DFT results

Q: What does r2SCAN meta-GGA give for an O atom (bonded to 3 In and 1 Zn; 2.78 Å from the defect) at an O vacancy holding one H (charge -1; as H on metal; the missing O was bonded to 3 In; nearest metals In at 1.9 Å, In at 2.0 Å, In at 2.2 Å, Zn at 3.0 Å and In at 3.1 Å) in amorphous InGaZnO4 (a-InGaZnO4) (remark: not checked against measurements; a learned potential made the glass; it may ionize in a larger cell; metals trap two of the electrons, and in HSE06 such forms are almost never as stable as charge +1; without the cell's charged background, about 0.2 eV higher per unit of positive charge; with the core hole its sign may differ)?
A: The O 1s binding energy shift without final-state effects, relative to the O average in the defect-free film is 0.03 eV and the change in the atom's initial-state O 1s binding energy on introducing the defect is -0.08 eV.